DFT results

1. LaRuGa2 [P21/m]: DFT (r2SCAN) Vzz at the La nucleus 5.08 ×10²¹ V/m², EFG asymmetry parameter η at the La site 0.96, La NQCC (absolute value) 25.3 MHz, max. NQR freq. (La) 4.89 MHz, Vzz at the Ru nucleus 13.9 ×10²¹ V/m², EFG asymmetry parameter η at the Ru site 0.25
2. antiperovskite Co3SnC [Pm-3m]: r2SCAN + spin-orbit coupling orbital moment per Co atom (M ∥ a) 0.011 μ_B
3. monoclinic CsKBi2O4 [C2, monoclinic]: r2SCAN shifted to the HSE06 gap index of refraction for b-polarized light (589 nm) 1.95, refractive index nearly perpendicular to (100) at a wavelength of 589 nm 2.00, index of refraction at 589 nm for light polarized 5° from the c-axis 2.14
4. monoclinic Sc6TeSe5 [C2/m, monoclinic]: DFT (r2SCAN) perceptual lightness L* 66, redness (a*) 16, b* 45, C* (CIELAB color) 48
5. WFeB2 [Amm2]: DFT (r2SCAN) net magnetic moment μ 0.6 μB/atom
6. TlPbMnCl6 [P1]: r2SCAN+U+rVV10 Tl 6s orbital occupancy per atom 2.0, DOS-weighted average of E − E_VBM over occupied Tl 6s states -2.74 eV, Tl 6p orbital occupancy per atom 0.8, Pb 6s orbital occupancy per atom 2.0, DOS-weighted average of E − E_VBM over occupied Pb 6s states -6.32 eV, Pb 6p orbital occupancy per atom 1.2
7. cubic KZn13 [Fm-3c, cubic]: DFT (r2SCAN) perceptual lightness L* 87, redness (a*) 1, b* 0.00, C* (CIELAB color) 1
8. DyNiB4 [I4/mmm]: DFT (r2SCAN) optical dielectric constant (real part, 633 nm) 0.92, Im(ε) at 633 nm 17
9. monoclinic Ba5YO6 [C2/m, monoclinic]: DFT (r2SCAN) density of electronic states at εF 0.16 per eV per atom
10. monoclinic diyttrium trisulfide [C2/c, monoclinic]: r2SCAN + spin-orbit coupling valence-band spin-splitting energy 0.00 meV, valence-band spin-splitting strength αv 0.00 eV Å, spin splitting of the conduction band 0.00 meV, conduction band spin splitting parameter αc 0.00 eV Å
11. Tl2Co3Br8 [C2/m]: r2SCAN+U+rVV10 computed energy gap 2.4 eV
12. orthorhombic Sc2ZnAs [Amm2, orthorhombic]: DFT (r2SCAN) bulk modulus B0 92 GPa
13. monoclinic Pt2Cu3Au2 [C2/m, monoclinic]: DFT (r2SCAN) imaginary part of the interband dielectric function at 3 eV 10, imaginary part of the interband dielectric function at 5 eV 5.4
14. tetragonal SrPb3F8 [I4/mmm, tetragonal]: DFT (r2SCAN) volume 17 Å^3/atom
15. cubic Ra2PtPuO6 [Fm-3m, cubic]: hybrid DFT (HSE06) computed minimum direct band gap 2.78 eV
16. tetragonal Sr2MgPt4Ge3 [P-4m2, tetragonal]: DFT (r2SCAN) perceptual lightness L* 77, redness (a*) 1, b* 7, C* (CIELAB color) 7